Calculated properties

According to harmonic transition-state theory on optB88-vdW//rev-vdW-DF2, the reaction Ni(EtCp)2* → Ni(EtCp)* + (EtCp)* on Al-terminated Ni2Al3(10-11) (remark: the same calculation in rev-vdW-DF2 missed its lab check on barriers; DFT didn't follow the whole path; the saddle is mainly another motion than the bond's breaking) has a log10(kf/s⁻¹) at 200 °C of 5.2, a log10(kf/s⁻¹) at 300 °C of 6.7, a log10(kf/s⁻¹) at 400 °C of 7.7, a log10 kb (s⁻¹ per site, unit coverages) at 300 °C of -21.8 and a log10 of the probability of reaction per surface impingement from the gas at 300 °C of 0.0.
At the LAK on r2SCAN geometries level, a Zn atom (bonded to 4 O; 3.75 Å from the defect) at interstitial H (charge -1; as a hydroxyl; nearest metals Ga at 2.5 Å, Zn at 2.5 Å, Ga at 2.6 Å, Ga at 2.7 Å and Ga at 2.9 Å) in amorphous gallium zinc oxide with an atomic Ga:Zn ratio of 5:1 (remark: such values missed their lab check; a learned potential made the glass; metals trap two of the electrons) shows a ⁶⁷Zn quadrupolar coupling constant C_Q of -22.2 MHz.
At the binary-encounter-Bethe (BEB) theory on Hartree-Fock orbitals with an ωB97M-V threshold level, gaseous Zn(OiPr)2 (name: diisopropoxozinc) (remark: this method missed its lab check) shows a peak value of the total electron ionisation cross-section Q_ion of 21.1 Å².
According to DD-PBE0 on HSE06 geometries, Mn on Ga's site next to P on N's site in wurtzite GaN (P63mc) (charge +2, spin 1, about C3v symmetry, nucleus: P with 1 Mn at 2.16 Å and 3 Ga at 2.27 Å, part of the defect, 2.16 Å from the atom with the most spin) has a net spin within the atom's Voronoi cell of -0.090 electrons.
At the optB88-vdW//rev-vdW-DF2 level, the elementary step CH3C(O)CHCCH2* → CH3CCHCCH2* + O* on the Al/Cu-terminated η2-CuAl(001) surface, with cell axes ordered b < c < a (remark: the same calculation in rev-vdW-DF2 missed its lab check; the surface itself rearranges) shows an activation barrier relative to the adsorbed reactant of 0.78 eV and a transition-state energy relative to the gas-phase reactant of -2.67 eV.
At the r2SCAN+rVV10 level, silver (111) surface, bare before adsorption, with 6.9 × 10¹⁴ Br atoms/cm² adsorbed (0.86 nm² cell) (remark: a rebuilt layer, which a real surface needn't reach) shows a mean q_Bader(Ag) before modification, lifted surface Ag bonded to 2 added Br atoms of -0.02 e, a mean q_Bader(Ag) after modification, lifted surface Ag bonded to 2 added Br atoms of 0.45 e, a mean Ag–Ag back-bond length before modification (intact bonds, lifted surface Ag bonded to 2 added Br) of 2.883 Å and a mean Ag–Ag back-bond length after modification (intact bonds, lifted surface Ag bound to 2 added Br) of 3.055 Å.
According to DD-PBE0 on r2SCAN+rVV10 geometries, Ruddlesden-Popper Sr4Ti3O10 with 2 Zr for Ti in 2 formula units (lowest arrangement found, stress-free, space group P21/c) (remark: not checked against measurements; the Ruddlesden-Popper cell can't hold tilts that may lower it) has a calculated VBM–CBM gap of 3.76 eV.
At the r2SCAN + T-matrix and Boltzmann transport level, a Gd_C center in 4H-carborundum (P6_3mc) (4H polytype, quasi-cubic (k) C site, charge +2, 1 unpaired electron, Gd relaxed off the site, no free-carrier scattering, 1e20 defects/cm³, averaged over directions) (remark: this method missed its lab check on dopants that give free carriers; leaves out scattering by the defect's spin or reorientation; may not be converged in the phonon mesh) shows a κ_lat at 300 K with the defects modeled as pure mass disorder of 141 W/(m·K).
According to r2SCAN, an O atom (bonded to 1 In and 2 Ga; 2.91 Å from the defect) at interstitial H (charge -1; as H on metal; nearest metals Zn at 1.8 Å, In at 2.0 Å, Zn at 2.0 Å, Ga at 3.1 Å and Zn at 3.6 Å) in amorphous multicomponent oxide with In, Ga and Zn cations in a mole ratio of 1:3:2 (remark: such values missed their lab check; a learned potential made the glass; usually not the lowest form at this charge; includes a lasting rearrangement of the glass) has a C_Q (e²qQ/h) of ¹⁷O of 5.30 MHz and a quadrupolar asymmetry of 0.45.
According to rev-vdW-DF2, the band of the bend of OH bonded to two Hf (the lower in wavenumber of 2 such; 3 modes per cell) at the reacting site before the step N-H* + MoO2Cl2 → N-MoO2Cl* + HCl on aminated monoclinic HfO2(001) with 3.8 bridging NH2 and 3.8 bridging OH per nm² (1.1 nm² cell) (remark: such values missed their lab check in r2SCAN+rVV10) has an intensity-weighted mean harmonic frequency of 840 1/cm.
According to HSE06 on r2SCAN+rVV10 geometries, layered hexagonal (held flat) AlN with Li on 8.33% of the cation sites and Hf on 16.7% of the cation sites (stress-free, one quasi-random Al36Hf8Li4N48 cell) (remark: not checked against measurements) has an E − Ewz of 96.8 meV per formula unit.
At the HSE06 on r2SCAN geometries level, an O atom (bonded to 4 Zn; 3.17 Å from the defect) at an O vacancy (charge +2; the missing O was bonded to 4 Zn; nearest metals Zn at 2.3 Å, Zn at 2.4 Å, Zn at 2.6 Å, Zn at 3.3 Å and Zn at 3.4 Å) in amorphous gallium zinc oxide with an atomic Ga:Zn ratio of 1:5 (remark: such values missed their lab check; a learned potential made the glass; the sign means little, as η is near 1) shows a C_Q (e²qQ/h) of ¹⁷O of 3.17 MHz.